Mo2PtNi (Pmmm); PET-OMat-S (machine-learned potential); E_f: -0.15 eV/atom
TlSbTe2 (P4/mmm); PET-OMat-S (machine-learned potential); E_f: 0.05 eV/atom
cubic perovskite PbSnO3 (Pm-3m); DFT (PBE); E_f: -1.28 eV/atom
ε-Ag3Sn (Pmmn); DFT (PBEsol); E_f: -0.05 eV/atom [measured: formation enthalpy -0.0435 eV/atom (298 K)]
TaNbO4 (Pmn21); DFT (LDA) (remark: doubtful: it includes the strain energy of another functional's geometry); E_f: -3.11 eV/atom
CdFe2F8 (I422); PBE+U; E_f: -2.42 eV/atom
tetragonal ScAuGe (P4222); DFT (PBEsol); E_f: -0.34 eV/atom
trigonal TaWCN (P3m1); DFT (LDA); E_f: -0.63 eV/atom
trigonal WTaSeTe3 (P3m1); vdW-DF2; E_f: -0.09 eV/atom
cubic Cd2Ge (Fm-3m); DFT (PBEsol); E_f: 0.10 eV/atom
Fe3SO6 (R3); DFT (LDA); E_f: -1.25 eV/atom
monoclinic ordered NbAs0.25P0.75 (Cc), Cc order with 38% unlike pairs; PET-MAD-S 1.6 (machine-learned potential); E_f: -1.03 eV/atom
Ca2InTaO6 (P4/mmm); MACE-MPA-0 (machine-learned potential); E_f: -2.65 eV/atom
cubic NaMo2O4 (Fd-3m); SCAN (remark: not the ground state; doubtful: it includes the strain energy of another functional's geometry); E_f: -1.83 eV/atom
hexagonal iron monosilicide (P63/mmc), started as wurtzite; vdW-DF (remark: doubtful); E_f: 0.31 eV/atom [measured: FeSi (P213): formation enthalpy -80.3 kJ/mol (298 K)]
Re3S5Se, sheet; DFT (PBEsol); E_f: -0.38 eV/atom
MgSnSi2O7 (C2); MACE-MPA-0 (machine-learned potential); E_f: -2.64 eV/atom
rhombohedral ordered SrS0.5Te0.5 (R-3m); DFT (PBEsol); E_f: -1.92 eV/atom
Re3MoO12 (Im-3m); DFT (PBE) (remark: doubtful: it includes the strain energy of another functional's geometry); E_f: -1.80 eV/atom
ZrSn2S6, free-standing 2D crystal; LAK (remark: doubtful: it includes the strain energy of another functional's geometry); E_f: -0.88 eV/atom
BiAsO4 (I41/a); DFT (PBEsol); E_f: -1.39 eV/atom [measured: BiAsO4 (phase not stated): formation enthalpy -795.21 kJ/mol (298.15 K)]
orthorhombic WCoPtNi (Pmmm); DFT (PBE); E_f: -0.03 eV/atom
monoclinic TiSnSe4 (P2/m); rev-vdW-DF2; E_f: -0.69 eV/atom
ScGaN2 (Imma); DFT (PBE) (remark: doubtful: it includes the strain energy of another functional's geometry); E_f: -0.95 eV/atom